Mo(110)-(2×1)-O (θ = 1/2, 3-fold hollow sites), surface Mo atom (bonded to 2 O and 10 Mo, and to Br of the adsorbate; 1.1 Å below the adsorbate-free surface's top heavy atom) beside reacted HBr (split into Br (on Mo) and H (on Mo)), coverage 0.89 × 10¹⁴ cm⁻² / r2SCAN on r2SCAN+rVV10 geometries (remark: other products may be lower) / ground-state q_Bader(Mo): 0.71 e / Q_Bader of Mo (final state, incl. core-hole charge): 0.24 e